Compound  System  Method  Minimum Cu-Rh distance [Å]  net atomic charge of the Cu solute from Bader analysis [e]  Normal expansion relative to the clean grain boundary [Å]
Cu impurity at the fcc Rh Σ9 (221)[1-10] symmetric tilt GB  Rh-site substitution, solute areal density 1.15 nm⁻²  r²SCAN  2.61  0.24  -0.01